Simulation summary

La2Rh5Ga4 [Fmmm]; r2SCAN; La 5d projected DOS at the Fermi level (states/eV per La atom) 0.44; La 4f projected DOS at the Fermi level (states/eV per La atom) 0.053; Rh 4d projected DOS at the Fermi level (states/eV per Rh atom) 0.35; Ga 4s projected DOS at the Fermi level (states/eV per Ga atom) 0.044; Ga 4p projected DOS at the Fermi level (states/eV per Ga atom) 0.29
Sr3Pt3Zn8 [Immm]; r2SCAN; real part of the dielectric function at 633 nm -7.1; imaginary part of the dielectric constant at a wavelength of 633 nm 14
SrPdZrTe3 [P21/m]; r2SCAN+rVV10; average QTAIM atomic volume of Sr 19.8 Å³; average QTAIM atomic volume of Pd 21.0 Å³; average QTAIM atomic volume of Zr 14.9 Å³; average QTAIM atomic volume of Te 36.9 Å³
C12H19NOZn [P-1]; r2SCAN+rVV10; electron mass 14° off the [1−11] direction 4.1 mₑ; electron effective mass m* along a direction tilted 20° from the reciprocal axis b* 10 mₑ